Q: What does PBEsol+D3(BJ) give for Ba5Au2O8 (I4/mmm) (remark: doubtful: it includes the strain energy of another functional's geometry)?
A: The ΔE_f is -2.18 eV per atom.

Q: What does HSE06 hybrid DFT give for the (110) surface of ScTiNi2 (P4/mmm) (8.5 Å film)?
A: The computed E_gap is 0.00 eV.

Q: What does OFR2 give for AlIn3PAsSb2 (Amm2)?
A: The average volume per atom is 29.0 Å^3/atom.

Q: What does rev-vdW-DF2 give for a chlorine atom occupying a selenium lattice site (Cl_Se) (next to 3 W) in TaW₃S₄Se₄ (Pmm2) (1/8 substitution)?
A: The DOS near E_F (about ±0.4 eV) is 0.310 states/eV per atom.

Task: estimate the WC result for a neutral calcium vacancy (V_Ca) in RbKCaH₄ (I4mm) (35-atom supercell).
Answer: net μ_spin per cell 2 Bohr magnetons and largest local magnetic moment (spin contribution) 0.196 Bohr magnetons

Q: What does DFT-LDA give for Hf₂Al (P6₃/mmc)?
A: The computed E_gap is 0.00 eV.

Q: What does r2SCAN+rVV10 give for the CrSnO₄(1 0 0) surface (I-4m2) (7.6 Å thick)?
A: The net magnetization is 0.33 μB/atom.

Task: estimate the HSE06 hybrid DFT result for the Ca₂VO₄(0 1 0) surface (Pbam) (13.7 Å thick).
Answer: net magnetization 0.14 μB/atom

Task: estimate the DFT (PBEsol) result for a (010) film of MnFe₃Co (ca. 8 Å thick, in the ordered crystal's own setting, outermost Mn sites occupied by Pd).
Answer: DOS near E_F (about ±0.2 eV) 1.202 states/eV per atom, spin polarization ratio near the Fermi energy 4.42 % and largest local magnetic moment (spin contribution) 2.712 Bohr magnetons

Task: estimate the WC result for the (001) surface of TiTaMo2 (Cmcm) (9.0 Å film).
Answer: DOS near E_F (about ±0.2 eV) 1.009 states/eV per atom

Q: What does r2SCAN+rVV10 give for a neutral Pd vacancy (next to 1 Se and 5 Te) in Pd2Te3Se (P21) (24-atom cell)?
A: The avg. 1NN radial relaxation around the defect (+ outward, − inward) is -0.006 Å and the largest host-atom relaxation distance is 0.136 Å.

Q: What does HSE06 hybrid DFT give for the Mg₂TiAu₃(1 1 0) surface (P4/mmm) (6.7 Å thick) (remark: doubtful)?
A: The net magnetization is 0.21 μB/atom.